Crystal & Symmetry & Method & Remark & Energy relative to the P63/mmc structure [meV/atom] \\
\hline
Ti$_3$Al (trititanium aluminide) & No. 139 & RPA@r2SCAN & - & 30.24 \\
CuSn & No. 191 & HSE06 hybrid DFT & doubtful: it includes the strain energy of another functional's geometry & 77.37 \\
ZrAs & R3m & SevenNet-0 (machine-learned potential) & - & 37.55 \\
BN (boron nitride) & No. 187 & RPA@r2SCAN & - & 0.85 \\
Al$_3$Rh & No. 59 & WC & doubtful: it includes the strain energy of another functional's geometry & 67.84 \\
NaCl-type barium oxide & - & r2SCAN-L & - & -19.91 \\
LaAl$_3$ (lanthanum trialuminide) & No. 59 & WC & doubtful: it includes the strain energy of another functional's geometry & 49.92 \\